Simulation summary

We ran PBEsol on S at the (221)[11̄0] Σ9 STGB of fcc Cu (solute coverage 1.3 atoms/nm²) (remark: the same calculation in r2SCAN missed its lab check) and found that its impurity segregation energy at its preferred segregation site, relative to its preferred site in bulk copper (negative if bound) is -0.69 eV.